Simulation summary

AgCuSn (P-6m2) was studied in HSE06, where its elastic constant C44 equals -6.43 GPa. ZnAlPSe (R3m) was studied in LDA, where its hole mass (harmonic mean over directions) equals 0.295 m_e. Within LDA+SOC, ordered InP0.25Sb0.75 (P3m1) is found to have a computed band gap of 0.0 eV. Within r²SCAN, ordered Sc0.25Ga0.25Al0.5N (P-42m) (-3% uniaxial strain along [001]) is found to have a lattice constant a of 4.568 Å, a lattice constant c of 4.434 Å, a density of 4.032 g/cm³, a mean distance to the nearest neighbour of 1.935 Å, a shortest distance from Ga to its first shell of neighbours of 1.972 Å and a longest distance from Ga to its first shell of neighbours of 1.972 Å.